Computed values

Within PBEsol on HSE06 geometries, Ge on Al's site next to Mg on Al's site in wurtzite AlN (space group P63mc) (charge -1, spin 1/2, about C1 symmetry, nucleus: Al with 4 N at 1.83 to 1.91 Å, 3.21 Å from the atom with the most spin) (remark: this charge is never the stable one) is found to have a quadrupole coupling eQVzz/h of ²⁷Al of -4.66 MHz and a net spin on the atom (in its Voronoi cell) of 0.010 electrons.